Calculated properties

According to hybrid DFT (HSE06), carbon dioxide-I (remark: doubtful: it includes the strain energy of another functional's geometry) has an energy per atom referenced to the P42/mnm structure of -7.16 meV/atom.